First-principles data

## amorphous oxide with a metal composition of In:Ga:Zn = 10:1:1, O atom (neighbours In at 2.00 Å (which has 5 O), In at 2.09 Å (5 O), In at 2.12 Å (6 O)), defect-free quenched configuration #7, spectral broadening 1 eV, measured ZnO peak used as the energy calibration standard
LAK with a full core hole on r2SCAN geometries results
remark: not checked against measurements; a learned potential made the glass
O K-edge absorption cross section at the 1st of 4 peaks: 0.96 Mb
X-ray absorption cross-section σ at the 2nd of 4 O K-edge peaks: 0.60 Mb
oxygen K-edge X-ray absorption cross section at peak 3 of 4: 0.52 Mb
O K-edge absorption cross section at the 4th of 4 peaks: 0.49 Mb

## amorphous oxide with a metal composition of In:Ga:Zn = 2:1:3, O atom (neighbours Zn at 1.90 Å (which has 4 O), Zn at 1.98 Å (4 O), Zn at 2.00 Å (4 O), Ga at 2.11 Å (5 O)), defect-free quenched configuration #3, spectral broadening 1 eV, measured ZnO peak used as the energy calibration standard
r2SCAN with half a core hole results
remark: not checked against measurements; a learned potential made the glass
O K-edge absorption cross section at the 1st of 4 peaks: 0.96 Mb
X-ray absorption cross-section σ at the 2nd of 4 O K-edge peaks: 1.03 Mb
oxygen K-edge X-ray absorption cross section at peak 3 of 4: 0.84 Mb
O K-edge absorption cross section at the 4th of 4 peaks: 0.58 Mb

## amorphous In-Zn-O with In:Zn = 2:1, O atom (neighbours In at 2.08 Å (which has 6 O), In at 2.10 Å (5 O), In at 2.14 Å (5 O); 2.88 Å from the defect) at an O vacancy (charge 0; the missing O was bonded to 3 In; nearest metals In at 1.6 Å, In at 2.0 Å, In at 2.3 Å, In at 3.6 Å and In at 3.6 Å), broadening width 1 eV, energies corrected to reproduce the experimental peak in ZnO
r2SCAN with half a core hole results
remark: not checked against measurements; a learned potential made the glass; it may ionize in a larger cell
O K-edge absorption cross section at the 1st of 4 peaks: 0.98 Mb
X-ray absorption cross-section σ at the 2nd of 4 O K-edge peaks: 0.74 Mb
oxygen K-edge X-ray absorption cross section at peak 3 of 4: 0.72 Mb
O K-edge absorption cross section at the 4th of 4 peaks: 0.63 Mb

## amorphous Ga-Zn-O with Ga:Zn = 5:1, O atom (of a hydroxyl; neighbours Ga at 1.87 Å (which has 4 O), Ga at 2.19 Å (5 O); H at 0.972 Å; 0.97 Å from the defect) at interstitial H (charge +1; as a hydroxyl; nearest metals Ga at 2.3 Å, Ga at 2.8 Å, Ga at 2.9 Å, Zn at 2.9 Å and Ga at 3.1 Å), broadening width 1 eV, energies corrected to reproduce the experimental peak in ZnO
r2SCAN with a full core hole results
remark: not checked against measurements; a learned potential made the glass
O K-edge absorption cross section at the 1st of 2 peaks: 1.50 Mb
X-ray absorption cross-section σ at the 2nd of 2 O K-edge peaks: 0.95 Mb

## amorphous oxide with a metal composition of In:Ga:Zn = 2:3:1, O atom (neighbours Ga at 1.88 Å (which has 5 O), Ga at 1.88 Å (4 O), In at 2.15 Å (6 O), Zn at 2.33 Å (5 O)), defect-free quenched configuration #6, spectral broadening 1 eV, measured ZnO peak used as the energy calibration standard
r2SCAN with half a core hole results
remark: not checked against measurements; a learned potential made the glass
O K-edge absorption cross section at the 1st of 2 peaks: 1.75 Mb
X-ray absorption cross-section σ at the 2nd of 2 O K-edge peaks: 1.08 Mb

## amorphous Ga-Zn-O with Ga:Zn = 1:1, O atom (neighbours Ga at 1.89 Å (which has 5 O), Ga at 1.91 Å (5 O), Zn at 2.09 Å (4 O), Zn at 2.32 Å (5 O); 3.71 Å from the defect) at an O vacancy (charge +2; the missing O was bonded to 1 Ga and 3 Zn; nearest metals Ga at 2.1 Å, Zn at 2.7 Å, Zn at 2.8 Å, Zn at 2.9 Å and Ga at 3.2 Å), broadening width 1 eV, energies corrected to reproduce the experimental peak in ZnO
LAK with a full core hole on r2SCAN geometries results
remark: not checked against measurements; a learned potential made the glass; includes a lasting rearrangement of the glass
O K-edge absorption cross section at the 1st of 2 peaks: 1.24 Mb
X-ray absorption cross-section σ at the 2nd of 2 O K-edge peaks: 0.64 Mb

## amorphous Ga-Zn-O with Ga:Zn = 2:1, O atom (neighbours Ga at 1.89 Å (which has 4 O), Ga at 1.91 Å (4 O), Zn at 2.11 Å (4 O), Zn at 2.20 Å (4 O)), defect-free quenched configuration #2, spectral broadening 1 eV, measured ZnO peak used as the energy calibration standard
r2SCAN with half a core hole results
remark: not checked against measurements; a learned potential made the glass
O K-edge absorption cross section at the 1st of 2 peaks: 1.36 Mb
X-ray absorption cross-section σ at the 2nd of 2 O K-edge peaks: 1.08 Mb

## InGaZnO<sub>4</sub> in the amorphous phase, O atom (of a hydroxyl; neighbours Zn at 2.03 Å (which has 4 O), Zn at 2.07 Å (5 O), In at 2.35 Å (6 O); H at 0.970 Å; 0.97 Å from the defect) at interstitial H (charge +1; as a hydroxyl; nearest metals In at 2.5 Å, Zn at 2.5 Å, Zn at 2.5 Å, Ga at 2.8 Å and Zn at 3.1 Å), broadening width 1 eV, energies corrected to reproduce the experimental peak in ZnO
r2SCAN with a full core hole results
remark: not checked against measurements; a learned potential made the glass
O K-edge absorption cross section at the 1st of 2 peaks: 1.57 Mb
X-ray absorption cross-section σ at the 2nd of 2 O K-edge peaks: 0.80 Mb

## amorphous In-Zn-O with In:Zn = 5:1, O atom (neighbours In at 2.12 Å (which has 5 O), In at 2.17 Å (5 O), In at 2.22 Å (6 O)), defect-free quenched configuration #6, spectral broadening 1 eV, measured ZnO peak used as the energy calibration standard
r2SCAN with half a core hole results
remark: not checked against measurements; a learned potential made the glass
O K-edge absorption cross section at the 1st of 2 peaks: 1.44 Mb
X-ray absorption cross-section σ at the 2nd of 2 O K-edge peaks: 0.88 Mb

## amorphous In-Zn-O with In:Zn = 1:5, O atom (neighbours Zn at 1.94 Å (which has 4 O), Zn at 1.95 Å (4 O), Zn at 2.02 Å (4 O), In at 2.23 Å (6 O); 3.99 Å from the defect) at an O vacancy (charge 0; the missing O was bonded to 2 In and 2 Zn; nearest metals In at 1.2 Å, Zn at 2.0 Å, In at 2.5 Å, Zn at 2.7 Å and Zn at 3.6 Å), broadening width 1 eV, energies corrected to reproduce the experimental peak in ZnO
LAK with a full core hole on r2SCAN geometries results
remark: not checked against measurements; a learned potential made the glass
O K-edge absorption cross section at the 1st of 3 peaks: 0.95 Mb
X-ray absorption cross-section σ at the 2nd of 3 O K-edge peaks: 0.98 Mb
oxygen K-edge X-ray absorption cross section at peak 3 of 3: 0.38 Mb

## amorphous oxide with a metal composition of In:Ga:Zn = 3:1:1, O atom (neighbours In at 2.00 Å (which has 5 O), In at 2.02 Å (5 O), In at 2.07 Å (6 O)), defect-free quenched configuration #7, spectral broadening 1 eV, measured ZnO peak used as the energy calibration standard
LAK with a full core hole on r2SCAN geometries results
remark: not checked against measurements; a learned potential made the glass
O K-edge absorption cross section at the 1st of 3 peaks: 0.79 Mb
X-ray absorption cross-section σ at the 2nd of 3 O K-edge peaks: 0.86 Mb
oxygen K-edge X-ray absorption cross section at peak 3 of 3: 0.60 Mb

## amorphous oxide with a metal composition of In:Ga:Zn = 3:2:1, O atom (neighbours Ga at 1.88 Å (which has 4 O), Ga at 2.02 Å (5 O), In at 2.28 Å (6 O), In at 2.49 Å (6 O)), defect-free quenched configuration #3, spectral broadening 1 eV, measured ZnO peak used as the energy calibration standard
r2SCAN with a full core hole results
remark: not checked against measurements; a learned potential made the glass
O K-edge absorption cross section at the 1st of 3 peaks: 1.37 Mb
X-ray absorption cross-section σ at the 2nd of 3 O K-edge peaks: 0.81 Mb
oxygen K-edge X-ray absorption cross section at peak 3 of 3: 0.62 Mb

## amorphous oxide with a metal composition of In:Ga:Zn = 3:1:2, O atom (of a hydroxyl; neighbours Zn at 2.01 Å (which has 4 O), Ga at 2.04 Å (5 O), Zn at 2.23 Å (5 O); H at 0.987 Å; 0.99 Å from the defect) at interstitial H (charge +1; as a hydroxyl; nearest metals In at 2.5 Å, Zn at 2.5 Å, Zn at 2.5 Å, Ga at 2.7 Å and Ga at 3.0 Å), broadening width 1 eV, energies corrected to reproduce the experimental peak in ZnO
r2SCAN with half a core hole results
remark: not checked against measurements; a learned potential made the glass
O K-edge absorption cross section at the 1st of 3 peaks: 1.02 Mb
X-ray absorption cross-section σ at the 2nd of 3 O K-edge peaks: 1.06 Mb
oxygen K-edge X-ray absorption cross section at peak 3 of 3: 1.27 Mb

## amorphous oxide with a metal composition of In:Ga:Zn = 2:1:1, O atom (neighbours Zn at 1.89 Å (which has 3 O), Zn at 1.99 Å (4 O), In at 2.16 Å (4 O), In at 2.28 Å (6 O); 2.69 Å from the defect) at an O vacancy (charge 0; the missing O was bonded to 2 In and 2 Zn; nearest metals Zn at 1.6 Å, In at 1.9 Å, In at 2.2 Å, Zn at 2.4 Å and In at 3.5 Å), broadening width 1 eV, energies corrected to reproduce the experimental peak in ZnO
r2SCAN with a full core hole results
remark: not checked against measurements; a learned potential made the glass
O K-edge absorption cross section at the 1st of 2 peaks: 0.98 Mb
X-ray absorption cross-section σ at the 2nd of 2 O K-edge peaks: 0.81 Mb

## amorphous Ga-Zn-O with Ga:Zn = 1:5, O atom (neighbours Zn at 1.91 Å (which has 4 O), Zn at 1.95 Å (4 O), Zn at 2.00 Å (4 O), Ga at 2.08 Å (5 O)), defect-free quenched configuration #1, spectral broadening 1 eV, measured ZnO peak used as the energy calibration standard
r2SCAN with a full core hole results
remark: not checked against measurements; a learned potential made the glass
O K-edge absorption cross section at the 1st of 2 peaks: 1.13 Mb
X-ray absorption cross-section σ at the 2nd of 2 O K-edge peaks: 0.92 Mb

## In<sub>2</sub>O<sub>3</sub> in the amorphous phase, O atom (neighbours In at 2.09 Å (which has 6 O), In at 2.12 Å (6 O), In at 2.16 Å (6 O), In at 2.26 Å (6 O)), defect-free quenched configuration #6, spectral broadening 1 eV, measured ZnO peak used as the energy calibration standard
r2SCAN with a full core hole results
remark: not checked against measurements; a learned potential made the glass
O K-edge absorption cross section at the 1st of 2 peaks: 1.04 Mb
X-ray absorption cross-section σ at the 2nd of 2 O K-edge peaks: 0.89 Mb